{"formula": "reaction Ru(Me-amd)* → Ru(CH3NC(CH3)NCH2)* + H* on Al-terminated RuAl(100)", "case": "Me-amd: N,N'-dimethylacetamidinate", "xc": "harmonic transition-state theory on RPBE//rev-vdW-DF2", "remark": "the barrier may be too low, as DFT didn't follow the whole path", "log10 of the forward rate coefficient in s⁻¹ at 200 °C": 7.5, "log10 of the forward rate coefficient in s⁻¹ at 300 °C": 8.5, "log10 of the forward rate coefficient in s⁻¹ at 400 °C": 9.3, "log10 k_b (s⁻¹ per site, unit coverages) at 300 °C": 2.4}
{"formula": "reaction SiH3SiH2* → SiH3* + SiH2* on Mo/Si-terminated tetragonal MoSi2(110)", "xc": "harmonic transition-state theory on r2SCAN+rVV10//rev-vdW-DF2", "remark": "the same calculation in rev-vdW-DF2 missed its lab check on barriers; an adsorbate has partly split", "log10 of the forward rate coefficient in s⁻¹ at 200 °C": 6.1, "log10 of the forward rate coefficient in s⁻¹ at 300 °C": 7.3, "log10 of the forward rate coefficient in s⁻¹ at 400 °C": 8.2}
{"formula": "reaction Al(N(CH3)2)(CH3)* → Al(CH3)* + N(CH3)2* on Al/Sc-terminated Al3Sc(111)", "xc": "harmonic transition-state theory on RPBE//rev-vdW-DF2", "remark": "the saddle has no imaginary mode on a rigid slab", "log10 of the forward rate coefficient in s⁻¹ at 200 °C": 7.5, "log10 of the forward rate coefficient in s⁻¹ at 300 °C": 8.6, "log10 of the forward rate coefficient in s⁻¹ at 400 °C": 9.3, "log10 k_b (s⁻¹ per site, unit coverages) at 300 °C": 11.0}
{"formula": "loss of a C atom from CCHCHC* to the Ir(111) surface, leaving CHCHC* + C*", "xc": "harmonic transition-state theory on rev-vdW-DF2", "remark": "this method missed its lab check on barriers", "log10 of the forward rate coefficient in s⁻¹ at 200 °C": -3.9, "log10 of the forward rate coefficient in s⁻¹ at 300 °C": -0.9, "log10 of the forward rate coefficient in s⁻¹ at 400 °C": 1.2, "log10 k_b (s⁻¹ per site, unit coverages) at 300 °C": 3.2}
{"formula": "the reaction CH2C(O)CHCO* → CHC(O)CHCO* + H* on Ru(10-11)", "xc": "harmonic transition-state theory on r2SCAN+rVV10//rev-vdW-DF2", "remark": "the same calculation in rev-vdW-DF2 missed its lab check on barriers", "log10 of the forward rate coefficient in s⁻¹ at 200 °C": 5.1, "log10 of the forward rate coefficient in s⁻¹ at 300 °C": 6.5, "log10 of the forward rate coefficient in s⁻¹ at 400 °C": 7.5, "log10 k_b (s⁻¹ per site, unit coverages) at 300 °C": 5.9}
{"formula": "the reaction Rh(acac)(CO)2* → Rh(CH3C(O)CHC(CH2)O)(CO)2* + H* on Rh(111) precovered with 5.7 NH per nm²", "case": "1.57 nm² cell, acac: acetylacetonate", "xc": "harmonic transition-state theory on r2SCAN+rVV10//rev-vdW-DF2", "remark": "the same calculation in rev-vdW-DF2 missed its lab check on clean surfaces' barriers; the barrier may be too high, as the path starts above the reactants' lowest state; the slab's lower magnetic state isn't used; may be too fast, as any rise to the separated fragments isn't counted", "log10 of the forward rate coefficient in s⁻¹ at 200 °C": 7.5, "log10 of the forward rate coefficient in s⁻¹ at 300 °C": 8.2, "log10 of the forward rate coefficient in s⁻¹ at 400 °C": 8.7, "log10 of the reactive uptake coefficient at 300 °C, excluding site blocking by the layer": 0.0}
{"formula": "bond scission in Mo(HCl)NCl* to give MoNCl* and HCl* on a β-Mo2N(001) slab terminated by Mo and N atoms", "xc": "harmonic transition-state theory on optB88-vdW//rev-vdW-DF2", "remark": "the same calculation in rev-vdW-DF2 missed its lab check on barriers", "log10 of the forward rate coefficient in s⁻¹ at 200 °C": 8.8, "log10 of the forward rate coefficient in s⁻¹ at 300 °C": 9.4, "log10 of the forward rate coefficient in s⁻¹ at 400 °C": 9.8, "log10 k_b (s⁻¹ per site, unit coverages) at 300 °C": 7.6}
{"formula": "elementary step cyclo[C(CHCH3)CHCHCHCHCH]* → cyclo[C(CHCH2)CHCHCHCHCH]* + H* on the Mo(321) surface", "xc": "harmonic transition-state theory on RPBE//rev-vdW-DF2", "log10 of the forward rate coefficient in s⁻¹ at 200 °C": 9.5, "log10 of the forward rate coefficient in s⁻¹ at 300 °C": 10.1, "log10 of the forward rate coefficient in s⁻¹ at 400 °C": 10.5, "log10 k_b (s⁻¹ per site, unit coverages) at 300 °C": 6.8}
{"formula": "CH2C* → CH2* + C* on Si-terminated TaSi2(10-12)", "xc": "harmonic transition-state theory on optB88-vdW//rev-vdW-DF2", "remark": "the same calculation in rev-vdW-DF2 missed its lab check on barriers", "log10 of the forward rate coefficient in s⁻¹ at 200 °C": 2.0, "log10 of the forward rate coefficient in s⁻¹ at 300 °C": 3.9, "log10 of the forward rate coefficient in s⁻¹ at 400 °C": 5.2}
{"formula": "surface dissociation step CH2NH2* + * → CH2NH* + H* on Al/Ir-terminated IrAl(110)", "xc": "harmonic transition-state theory on rev-vdW-DF2", "remark": "this method missed its lab check on barriers", "log10 of the forward rate coefficient in s⁻¹ at 200 °C": 4.8, "log10 of the forward rate coefficient in s⁻¹ at 300 °C": 6.2, "log10 of the forward rate coefficient in s⁻¹ at 400 °C": 7.2, "log10 k_b (s⁻¹ per site, unit coverages) at 300 °C": 3.0}
{"formula": "surface dissociation step Al(C2H5)F2* + * → Al(C2H5)F* + F* on Al/Ni-terminated NiAl(110)", "xc": "harmonic transition-state theory on rev-vdW-DF2", "remark": "this method missed its lab check on barriers", "log10 of the forward rate coefficient in s⁻¹ at 200 °C": 5.9, "log10 of the forward rate coefficient in s⁻¹ at 300 °C": 7.2, "log10 of the forward rate coefficient in s⁻¹ at 400 °C": 8.1, "log10 k_b (s⁻¹ per site, unit coverages) at 300 °C": 12.4, "log10 of the fraction of gas-phase collisions with the surface that lead to reaction at 300 °C": 0.0}
{"formula": "cyclo[C(CH2CH3)(SiI2)CHCHCHCH]* -> cyclo[C(CH2CH3)(SiI)CHCHCHCH]* + I* on Si-terminated NiSi2(111)", "xc": "harmonic transition-state theory on RPBE//rev-vdW-DF2", "log10 of the forward rate coefficient in s⁻¹ at 200 °C": 7.8, "log10 of the forward rate coefficient in s⁻¹ at 300 °C": 8.7, "log10 of the forward rate coefficient in s⁻¹ at 400 °C": 9.3, "log10 k_b (s⁻¹ per site, unit coverages) at 300 °C": 2.3}
{"formula": "reaction W((CH3)3CN)2(N(CH3)2)2* + O* → W((CH3)3CN)2(CH3NCH2)(N(CH3)2)* + OH* on W(110)", "xc": "harmonic transition-state theory on RPBE//rev-vdW-DF2", "log10 k_fwd (s⁻¹ per site, unit coverages) at 200 °C": -7.3, "log10 k_fwd (s⁻¹ per site, unit coverages) at 300 °C": -3.8, "log10 k_fwd (s⁻¹ per site, unit coverages) at 400 °C": -1.3, "log10 k_b (s⁻¹ per site, unit coverages) at 300 °C": -2.3}
{"formula": "surface reaction AlBr(ads) + H(ads) → Al(ads) + HBr(ads) on Al-terminated Al3Ta(110)", "xc": "harmonic transition-state theory on r2SCAN+rVV10//rev-vdW-DF2", "remark": "the same calculation in rev-vdW-DF2 missed its lab check on barriers; the surface itself rearranges; only an estimate, as no saddle converged", "log10 k_fwd (s⁻¹ per site, unit coverages) at 200 °C": 2.2, "log10 k_fwd (s⁻¹ per site, unit coverages) at 300 °C": 4.4, "log10 k_fwd (s⁻¹ per site, unit coverages) at 400 °C": 6.0}
{"formula": "surface dissociation step SiCl2* + * → SiCl* + Cl* on Ni/Si-terminated NiSi(111)", "xc": "harmonic transition-state theory on RPBE//rev-vdW-DF2", "log10 of the forward rate coefficient in s⁻¹ at 200 °C": 6.6, "log10 of the forward rate coefficient in s⁻¹ at 300 °C": 7.5, "log10 of the forward rate coefficient in s⁻¹ at 400 °C": 8.2, "log10 k_b (s⁻¹ per site, unit coverages) at 300 °C": 0.7, "log10 of the fraction of gas-phase collisions with the surface that lead to reaction at 300 °C": 0.0}
{"formula": "surface reaction AlF(ads) + H(ads) → Al(ads) + HF(ads) on Al-terminated Al3Ti(110)", "xc": "harmonic transition-state theory on rev-vdW-DF2", "remark": "this method missed its lab check on barriers; a lower path, on which other bonds change too, may exist", "log10 k_fwd (s⁻¹ per site, unit coverages) at 200 °C": -8.5, "log10 k_fwd (s⁻¹ per site, unit coverages) at 300 °C": -4.7, "log10 k_fwd (s⁻¹ per site, unit coverages) at 400 °C": -2.1, "log10 k_b (s⁻¹ per site, unit coverages) at 300 °C": 9.2}
{"formula": "SiFI3(a) → SiFI2(a) + I(a) on the Si-terminated (111) face of TiSi2, Strukturbericht C54", "xc": "harmonic transition-state theory on optB88-vdW//rev-vdW-DF2", "remark": "the same calculation in rev-vdW-DF2 missed its lab check on barriers", "log10 of the forward rate coefficient in s⁻¹ at 200 °C": 11.0, "log10 of the forward rate coefficient in s⁻¹ at 300 °C": 11.3, "log10 of the forward rate coefficient in s⁻¹ at 400 °C": 11.5, "log10 k_b (s⁻¹ per site, unit coverages) at 300 °C": 1.2, "log10 of the fraction of gas-phase collisions with the surface that lead to reaction at 300 °C": -0.2}
{"formula": "the reaction Ni(CH3N(CH3)CH2C(CH3)O)(dmap)* → Ni(dmap)* + CH3N(CH3)CH2C(CH3)O* on Ni(111)", "case": "dmap: 1-dimethylamino-2-propoxide", "xc": "harmonic transition-state theory on rev-vdW-DF2", "remark": "this method missed its lab check on barriers; no saddle was found on the path", "log10 of the forward rate coefficient in s⁻¹ at 200 °C": 9.7, "log10 of the forward rate coefficient in s⁻¹ at 300 °C": 10.5, "log10 of the forward rate coefficient in s⁻¹ at 400 °C": 11.1, "log10 k_b (s⁻¹ per site, unit coverages) at 300 °C": 9.0}